DFT results

Q: What does r2SCAN+rVV10 give for free-standing HfO2(111) (rhombohedral R3 parent phase, thickness of 5 cation layers) (indexed on a 5.1 × 5.1 × 5.1 Å cell, at -1.5% biaxial strain, bare, faces named by its polarization as cut) (remark: not checked against measurements; the film left that phase as it relaxed, and what it became depends on the search)?
A: The excess stress per surface in the direction of the 7.03 Å cell edge (positive values tensile) is 6.39 N/m, the excess in-plane normal force per unit width per face perpendicular to the 7.03 Å cell edge (positive in tension) is 6.76 N/m and the excess shear stress abs(σ12) per slab surface (axis 1 along the 7.03 Å lattice vector) is 0.38 N/m.